DFT results

Formula  Case  Theory  Remark  Result
amorphous HfO2 with 6.7 OH per nm²  H2O adsorbed on a full inhibitor layer of 2,2,6,6-tetramethyl-3,5-heptanedione (enol) (bound by Hthd + OH* → C11H19O2* + H2O; 1.7 per nm²), 1.19 nm² cell  transition-state theory on rev-vdW-DF2//r2SCAN+rVV10  r2SCAN+rVV10 missed its lab check on layers' densities and losses; one patch of a glass that a learned potential made  Arrhenius activation energy of molecular desorption (250 °C) 0.91 eV; log10 of the rate constant of molecular desorption in s⁻¹ (150 °C) 6.0; log10 of the rate constant of molecular desorption in s⁻¹ (250 °C) 8.1; log10 of the rate constant of molecular desorption in s⁻¹ (350 °C) 9.5; log10 of the rate constant of molecular desorption in s⁻¹ (450 °C) 10.5
NH2-terminated α-cristobalite SiO2(101) (4.9 NH2/nm²)  reaction N-H* + MoOCl4 → N-MoCl4(OH)*, supercell area 1.63 nm², p_gas = 10 Pa  transition-state theory on r2SCAN+rVV10  this method missed its lab check on sticking probabilities; includes a surface proton's move; other bonds change too; the product can fall back, so it assumes a further step that takes 1 s; the saddle may be that of another motion; the slab has a lower form; the surface is metastable, as it has a lower form; with estimated vibrations  log10 of the net rate per site in s⁻¹, ignoring competing reactions (150 °C) -16.9; log10 of the net rate per site in s⁻¹, ignoring competing reactions (250 °C) -16.0; log10 of the net rate per site in s⁻¹, ignoring competing reactions (350 °C) -15.8; log10 of the net rate per site in s⁻¹, ignoring competing reactions (450 °C) -15.6
wurtzite-structure (B4) CoO(0001) with 5.7 bridging OH per nm², standing in for the native oxide of cobalt  tricarbonyl(trimethylenemethane)ruthenium adsorbed on a full inhibitor layer of butanethiol (bound by BuSH + OH* → C4H9S* + H2O; 5.7 per nm²), supercell area 1.40 nm², p_gas = 10 Pa  transition-state theory on optB88-vdW//r2SCAN+rVV10  not checked against measurements; this method nearly closes the oxide's gap; with estimated vibrations  log10 of the equilibrium fractional coverage by the intact molecule, ignoring reactions (250 °C) -9.6
disordered RuO2 adlayer on Ru(0001) with surface OH coverage of 3.8 per nm² (model of native RuOx on Ru)  reaction HfCp(OMe)3 → Hf(OMe)3* + C5H5* (HfCp(OMe)3 = (cyclopentadienyl)trimethoxohafnium), in-plane cell area 1.57 nm²  RPBE//r2SCAN+rVV10  r2SCAN+rVV10 missed its lab check on barriers; a lower path may exist; its electronic state is in doubt; one patch of a glass that a learned potential made  transition-state energy (relative to the separated reactants) 2.80 eV
clean copper (110) surface  reaction Ru(EtCp)2 → Ru(EtCp)* + EtCp* (Ru(EtCp)2 = bis(ethylcyclopentadienyl)ruthenium) at a full inhibitor layer of (dimethylamino)trimethylsilane (bound by SiMe3(NMe2) → SiC5H14N* + ½ H2; 1.9 per nm²), supercell area 1.08 nm², p_gas = 10 Pa  transition-state theory on r2SCAN+rVV10  not checked against measurements; a surface atom is drawn up, over an unknown barrier; from a constrained structure, not a true saddle; the final products' energy is unknown; the inhibitors move aside, over an unknown barrier; with estimated vibrations  log10 of the net rate per site in s⁻¹, ignoring competing reactions (150 °C) -38.4; log10 of the net rate per site in s⁻¹, ignoring competing reactions (250 °C) -31.2; log10 of the net rate per site in s⁻¹, ignoring competing reactions (350 °C) -26.3
rutile SnO2(110) with 4.7 nm⁻² terminal OH and 4.7 nm⁻² bridging OH  Mo(CO)6 adsorbed, in-plane cell area 1.29 nm²  r2SCAN+rVV10  sensitive to the slab's thickness  change in the cell's dipole moment on adsorption (positive if its positive end points outward) 0.03 e Å; zero-point correction to the adsorption energy 0.01 eV; harmonic entropy of adsorption (250 °C, 1 bar) -166 J/(mol K)
clean rhodium (111) surface  tetrakis(dimethylamido)hafnium adsorbed on a full inhibitor layer of butanethiol (bound by BuSH → C4H9S* + ½ H2; 7.0 per nm²), less one molecule per cell,, supercell area 0.99 nm², p_gas = 10 Pa  transition-state theory on rev-vdW-DF2//r2SCAN+rVV10  not checked against measurements; its electronic state is in doubt; r2SCAN+rVV10's magnetism here may be an artefact; the reference layer relaxed to a lower form; with estimated vibrations  log10 of the equilibrium fractional coverage by the intact molecule, ignoring reactions (250 °C) -10.5
bare TiSi2(001) in the C54 phase  reaction [C2H5O]* + Hf(NMe2)4 → NMe2* + [C2H5O]Hf(NMe2)3 (Hf(NMe2)4 = tetrakis(dimethylamido)hafnium) at a full inhibitor layer of ethanol (bound by EtOH → C2H5O* + H*; 5.1 per nm²), less one molecule per cell,, in-plane cell area 1.57 nm²  r2SCAN+rVV10  not checked against measurements; other bonds change too; the slab has a lower form  reaction energy (from the separated reactants to the adsorbed products) 0.61 eV; reaction energy (from the separated reactants to the separated products) 0.11 eV
amorphous MoO3 with 4.1 OH per nm² (a model of molybdenum's native oxide), carrying the product of Ru(chd)(CO)3 → Ru(chd)(CO)2* + CO  reaction Ru(chd)(CO)2* + H2 → Ru(chd)(CO)(H2)* + CO, supercell area 1.46 nm², p_gas = 10 Pa  transition-state theory on rev-vdW-DF2//r2SCAN+rVV10  not checked against measurements; an approximate top, which may be no true saddle; one patch of a glass that a learned potential made; the precursor's own reaction is doubtful; with estimated vibrations  log10 of the net rate per site in s⁻¹, ignoring competing reactions (150 °C) -16.0; log10 of the net rate per site in s⁻¹, ignoring competing reactions (250 °C) -12.5; log10 of the net rate per site in s⁻¹, ignoring competing reactions (350 °C) -10.1; log10 of the net rate per site in s⁻¹, ignoring competing reactions (450 °C) -8.3
clean ruthenium (0001) surface  reaction RuO4 → RuO3* + O* at a full inhibitor layer of butyltrihydroxysilane (bound by Si(nBu)(OH)3 → SiC4H11O3* + ½ H2; 5.1 per nm²), less one molecule per cell,, in-plane cell area 1.57 nm²  rev-vdW-DF2//r2SCAN+rVV10  not checked against measurements; from a constrained structure, not a true saddle; the reference layer relaxed to a lower form; the top may be a constrained point on the way into the layer  transition-state energy (relative to the separated reactants) -0.10 eV; shift of the transition-state energy by the inhibitor (inhibited less uninhibited surface, each at its best site) 4.44 eV
(110) face of silicon in which every outermost atom carries one hydrogen atom  reaction Si-H* + MoO2Cl2 → Si-MoO2Cl* + HCl, supercell area 1.25 nm², p_gas = 10 Pa  transition-state theory on rev-vdW-DF2//r2SCAN+rVV10  this method missed its lab check on sticking probabilities; a higher saddle may lie on the way; a spin crossing wasn't calculated; an unconfirmed saddle; from a constrained structure, not a true saddle  log10 of the rate constant of the reaction from the adsorbed state in s⁻¹ (250 °C) -3.1
β-Si3N4(0001) with 6.0 OH and 6.0 NH per nm², carrying the product of O-H* + Mo(PhEt)2 → O-Mo(PhEt)(PhEt·H)*  reaction Mo(PhEt)(PhEt·H)* + H2 → MoH(PhEt)* + PhEt·H2, 1.50 nm² cell, gas at 10 Pa  transition-state theory on r2SCAN+rVV10  not checked against measurements; a higher saddle may lie on the way; a lower path may exist; the reference surface relaxed to a lower form; the slab has a lower form; the surface rearranged as it relaxed; with estimated vibrations  Arrhenius activation energy of the reaction from the adsorbed state (250 °C) 1.00 eV; log10 of the prefactor of the reaction from the adsorbed state in s⁻¹ (250 °C) 11.1; log10 of the rate constant of the reaction from the adsorbed state in s⁻¹ (250 °C) 1.5; log10 of the reverse rate constant in s⁻¹ (250 °C) 10.5; log10 of the reaction probability per collision (250 °C) -11.6
amorphous Al2O3 with a surface F density of 7.2 nm⁻²  reaction [C6H6N]H* + Ru(EtCp)2 → [C6H6N]Ru(EtCp)* + EtCpH (Ru(EtCp)2 = bis(ethylcyclopentadienyl)ruthenium) at a full inhibitor layer of aniline (bound by aniline → aniline*; 0.9 per nm²), in-plane cell area 1.11 nm²  r2SCAN+rVV10  not checked against measurements; an unconfirmed saddle; one patch of a glass that a learned potential made; the slab has a lower form  transition-state energy (relative to the separated reactants) 1.06 eV; activation barrier (from the adsorbed state) 1.95 eV
clean tungsten (110) surface  H2O adsorbed on a full inhibitor layer of butyl(dimethylamino)dimethylsilane (bound by SiMe2(nBu)(NMe2) → SiC8H20N* + ½ H2; 2.0 per nm²), in-plane cell area 1.48 nm²  rev-vdW-DF2//r2SCAN+rVV10  r2SCAN+rVV10 missed its lab check on layers' densities and losses  molecular adsorption energy (negative if bound) -0.14 eV
clean (100)-oriented TiN surface  reaction Mo(CO)6 → Mo(CO)5* + CO* at a full inhibitor layer of CF3COOH (bound by CF3COOH → C2O2F3* + ½ H2; 5.6 per nm²), in-plane cell area 1.78 nm²  rev-vdW-DF2//r2SCAN+rVV10  not checked against measurements; a surface atom is drawn up, over an unknown barrier; from a constrained structure, not a true saddle  transition-state energy (relative to the separated reactants) 4.76 eV; activation barrier (from the adsorbed state) 5.01 eV; shift of the transition-state energy by the inhibitor (inhibited less uninhibited surface, each at its best site) 5.33 eV
clean cobalt (0001) surface  reaction Ru(chd)(CO)3 → Ru(chd)(CO)2* + CO* (Ru(chd)(CO)3 = tricarbonyl(1,3-cyclohexadiene)ruthenium), in-plane cell area 0.84 nm²  r2SCAN+rVV10  this method missed its lab check on barriers; a lower path may exist; a structure isn't fully relaxed  activation barrier (from the adsorbed state) 0.31 eV; transition-state energy (relative to the separated reactants) -2.52 eV